Computed values

compound; space group; case; theory; remark; result
4H-SiC; P63mc; As on Si's site next to B on C's site, 4H polytype, charge +1, spin 1/2, on the quasi-cubic site of C and the quasi-cubic site of Si, about C1 symmetry, nucleus: B with 3 Si at 1.93 to 2.00 Å and 1 As at 1.94 Å, part of the defect and with the most spin; hybrid DFT (HSE06); "probably depends on the cell's size; in a test radical the isotropic part was over 25% off the all-electron value"; "smallest-magnitude ¹¹B A-tensor principal component -11.5 MHz; middle ¹¹B hyperfine tensor eigenvalue (ordered by magnitude) -11.9 MHz; principal ¹¹B hyperfine coupling constant with the largest absolute value 52.5 MHz; core contribution to A_iso(¹¹B) -28.2 MHz"
clean monoclinic HfO2(-111) surface; -; "C atom (bonded to 2 C and F; one of 2 alike) of intact adsorbed hexafluorobutadiene, adsorbed at a surface density of 0.76 × 10¹⁴ per cm²"; r2SCAN ΔSCF on r2SCAN+rVV10 geometries; "its lab check passed, but had no case like this; at best metastable, as a reacted form is lower"; binding energy E_b of the carbon 1s level with respect to the vacuum level of the surface without adsorbates (calibrated to one measured line) 292.30 eV
Mo(110), with half a layer of O in threefold hollows (2×1); -; one impact of a neutral 50 eV Ar atom, incident along the normal, aimed at a point 0.1 Å from the highest atom, which is O, on a line that passes 0.10 Å from O 1.1 Å above the top and 1.65 Å from Mo at the top, slab at 0 K; r2SCAN molecular dynamics; one trajectory, not a mean; "E_kin of the remaining atoms at the final time step (672 fs) 9.50 eV; ΔPE at the last time step (672 fs) 12.77 eV; heat carried away to the surrounding material via damping during the entire 672 fs simulation 26.60 eV"
gas-phase protolysis TS, SiH3N(CH3)2 + CH3CH2OH ⟶ SiH2(N(CH3)2)(OCH2CH3) + H2; -; singlet PES; ωB97X-D3(BJ); -; "H–H bond-forming distance 1.14 Å; Mayer bond-order index for the developing H-H bond 0.37"
α-quartz SiO2(10-10) with 7.6 vicinal silanols per nm²; -; B atom (bonded to 3 Cl, and to O of the surface) of intact adsorbed BCl3, adsorbed at a surface density of 0.76 × 10¹⁴ per cm²; PBEsol ΔSCF on r2SCAN+rVV10 geometries; not checked against measurements; ΔE_B(B 1s) relative to B bound to 3 Cl in BCl3(g) -0.99 eV
Si(100)-(2×1) with the dangling bond of every dimer atom saturated by one F; -; I atom (bonded to Si of the surface) of reacted SiH2I2 (split into FH2ISi (with F from the slab, with no bond to the surface) and I (on Si)), adsorbed at a surface density of 0.85 × 10¹⁴ per cm²; r2SCAN+rVV10; other products may be lower; "distance from adsorbate I to the bonded surface Si atom 2.45 Å; Δz above the uppermost heavy atom of the adsorbate-free surface 0.8 Å"
intermediate species in the vapor-phase ligand exchange of ReF6 with Al(CH3)2Cl producing ReClF5 and Al(CH3)2F; -; doublet, old and new bonds both present; ωB97X-D3(BJ); -; "r(Al–F) for the bond made in the reaction 1.82 Å; Mayer bond order of the new Al–F bond made by the reaction 0.55"
(0001) surface of β-Si3N4 terminated by NH2 (6.0 nm⁻²) and NH (6.0 nm⁻²); -; "etch step (*N)2SiF2 + CHF3(g) → (*N)SiF3 + *N(CHF2) (CHF3 breaking the Si-N back bond; once the site has reacted with 1 HF; the site also has a dative bond to *NH2), 1.50 nm² supercell"; r2SCAN+rVV10; charges from the smooth valence density; "sum of the Bader charges of the atoms from the gas phase at the TS -0.36 e; Σq_Bader (gas-derived atoms, products adsorbed) -0.62 e"
the gas-phase protolysis Ti(OH)3F + H2O → Ti(OH)4 + HF; -; -; r2SCAN-D4//ωB97X-D3(BJ); the same calculation in ωB97M-V missed its lab check on transition metals' reaction enthalpies; ΔH_r(T = 298 K) 55.6 kJ/mol
parallel bilayer of GaSe-type InTe midway between AbbA BccB and AbbA CaaC stacking; -; registry given bottom first, anions in caps; r2SCAN+rVV10; not checked against measurements; "ΔE_stack w.r.t. AbbA BccB 22.06 meV per unit cell; interlayer spacing d (between the facing atomic planes) 3.550 Å"
RuO2; P42/mnm; C_{i} migration, along the [001] axis of maximum diffusivity; PBEsol + harmonic transition-state theory on rescaled r2SCAN geometries and vibrations; "not checked against measurements; run without spin, though r2SCAN would give the crystal moments; one hop wasn't confirmed by a DFT saddle, so a barrier may be higher; most of the impurity would be trapped at vacancies, so a measured diffusivity would be lower"; "log₁₀ D (D in m²/s) at 100 °C -19.2; log₁₀ D (D in m²/s) at 400 °C -13.8; log₁₀ D (D in m²/s) at 800 °C -11.3; diffusion activation energy Q (from the slope of the Arrhenius plot at 400 °C) 0.90 eV; common logarithm of the diffusion frequency factor D₀ in m²/s at 400 °C -7.0"
Ge(111), with one H on each top Ge atom; -; "C atom (in C6H18HfN3; bonded to 3 H and N; one of 6 alike) of the adsorbed product of the step Ge-H* + Hf(NMe2)4 → Ge-Hf(NMe2)3* + HNMe2, coverage 0.80 per nm²"; r2SCAN ΔSCF on r2SCAN+rVV10 geometries; "not checked against measurements; the product may have lower forms"; "carbon 1s core-electron binding-energy shift relative to C bonded to 3 H and N in gaseous Hf(NMe2)4, averaged over 8 such atoms -0.12 eV; ground-state (initial-state) contribution to the C 1s binding-energy shift relative to C bonded to 3 H and N in gaseous Hf(NMe2)4, averaged over 8 such atoms 1.00 eV; final-state (screening) contribution to the C 1s core-level shift relative to C bonded to 3 H and N in gaseous Hf(NMe2)4, a mean over 8 such atoms -1.12 eV"
(100) facet of LiF; -; ligand transfer F* + HCOOH → HCOO* + HF, which hands HCOO to a top Li atom (originally bonded to 5 F), surface unit cell of 1.18 nm²; ωB97M-V//r2SCAN+rVV10; not checked against measurements; pre-reaction adsorption energy, negative for a bound state -0.58 eV
HF adsorbed on Co/Si-terminated CoSi2(110); -; -; RPBE//rev-vdW-DF2; the same calculation in rev-vdW-DF2 missed its lab check; adsorption energy E_ads (negative = bound) -0.05 eV
amorphous InGaZnO4 (cooled at 3 K/ps); -; "Zn atom (bonded to 4 O; 2.63 Å from the defect) at interstitial H (charge -1; as a hydroxyl; nearest metals Ga at 2.4 Å, Ga at 2.4 Å, Zn at 2.6 Å, Ga at 3.2 Å and Ga at 3.3 Å)"; HSE06 on r2SCAN geometries; "such values missed their lab check; a learned potential made the glass; it may ionize in a larger cell; metals trap two of the electrons, and in HSE06 such forms are almost never as stable as charge +1"; ⁶⁷Zn C_Q -17.9 MHz
alpha-Ga2O3; R-3c; As on the O site, charge state +5, off-site As (interstitial–vacancy-like), free-carrier scattering neglected, defect concentration 1×10²⁰ cm⁻³, directionally averaged; HSE06 (partly with r2SCAN force constants) + T-matrix and Boltzmann transport; "the same calculation in r2SCAN missed its lab check on dopants that give free carriers; the defect's scattering is probably a little low; rough, as a distortion around the defect is nearly unstable"; "lattice thermal conductivity reduction at room temperature 46 %; increase in thermal resistivity at room temperature 58 m K/kW"
Ta4N3; I4/mmm; vanadium on the Ta site, ordered-vacancy NaCl-type structure, most stable of the symmetry-inequivalent sites; DFT (r2SCAN); -; "q_Bader(V) 1.28 e; local magnetic moment on V 1.56 Bohr magnetons; defect relaxation volume -2.4 Å^3; closest V-N contact 2.16 Å"
Pca2₁ ZrO2 with 6.25% Ho on cation sites, compensated by vacancies on 1.56% of O sites; -; mechanically free, single Zr30Ho2O63 SQS, monodomain, long axis as 1, polarization as 3, sign of P taken from the fluorite reference; DFT (r2SCAN); not checked against measurements; "d33 -1.7 pm/V; d31 -2.7 pm/V; d32 -3.2 pm/V; d15 -3.2 pm/V; d24 8.9 pm/V; d33,f of a substrate-clamped film along the c axis -3.53 pm/V"
wurtzite GaN; P63mc; Li on Ga's site next to Mn on Ga's site, charge -1, Cs symmetry, local vibrational mode: the 3rd highest of 7, mostly of atoms other than the defect's Li, in a phonon gap; DFT (r2SCAN); its lab check passed, but had no case like this; "mode frequency (harmonic) 497 cm⁻¹; harmonic frequency with ⁶Li replacing ⁷Li at the defect's Li site 499 cm⁻¹; harmonic vibrational frequency with one ¹⁴N atom 2.02 Å from the defect's Li replaced by ¹⁵N 491 cm⁻¹"
gaseous P(OMe)3; -; name: trimethoxyphosphine; binary-encounter-Bethe (BEB) theory on G0W0 levels//ωB97X-D3(BJ); not checked against measurements; "electron-impact TICS at 70 eV 17.3 Å²; electron-impact TICS at 100 eV 17.2 Å²; electron-impact TICS at 200 eV 14.0 Å²; electron-impact TICS at 500 eV 8.42 Å²; electron-impact TICS at 1000 eV 5.15 Å²"
non-crystalline In–Ga–Zn oxide with [In]:[Ga]:[Zn] = 1:3:6; -; "O atom (neighbours Ga at 1.84 Å (which has 4 O), Zn at 1.93 Å (4 O), In at 2.21 Å (6 O); 3.0 Å from the defect) at an O vacancy (charge +2; the missing O was bonded to 1 Ga and 3 Zn; nearest metals Zn at 2.0 Å, Zn at 2.0 Å, Ga at 2.2 Å, Zn at 2.8 Å and Ga at 3.0 Å)"; r2SCAN with half a core hole; "such values missed their lab check; a learned potential made the glass; includes a lasting rearrangement of the glass"; "O K-edge XAS onset shift vs. the same atom in the defect-free structure -1.28 eV; O K-edge XANES centroid shift (same atom, with defect minus without) -0.39 eV"
an N vacancy near the interface of SiO2 on Si3N4; -; 0.7 Å into the amorphous Si3N4 from interface 1; hybrid DFT (HSE06); "one site in one model; a metastable level; the defect moves or rebonds away from this site; this method missed its lab check"; +1/0 trap level above the valence band edge of amorphous Si3N4 3.44 eV
bare iridium (111) substrate; -; "band of the antisymmetric C-H stretch of CH3 bonded to C (mixed with the symmetric C-H stretch of CH2 bonded to C and Ir; 2 modes per cell) at the reacting site before the step Et* + H* → C2H6 (earlier: C2H6 dissociates at a bond to H), 1.0 nm² supercell"; r2SCAN+rVV10; not checked against measurements; IR band intensity per simulation cell (electric field along the surface normal) 16 km/mol
rhombohedral LaAlO3; -; N on the O site neighboring Si on the Al site, lowest-energy configuration for each charge state; DFT (r2SCAN); "rough, as the host's stress is far from linear; the supercell may bias an open shell's anisotropy; not checked against measurements"; "strain derivative of the defect formation energy, dE_f/dε, for biaxial tension in the (001) plane, q = +1, E_F at the VBM 55 meV/%; lowest slope of formation energy vs. tensile strain among defect orientations, uniaxial stress along [100], charge +1, Fermi level at the valence band maximum -29 meV/%; max ∂E_form/∂ε for [100] uniaxial stress, tension positive, maximum taken over orientations, charge state q = +1, ε_F = VBM 43 meV/%"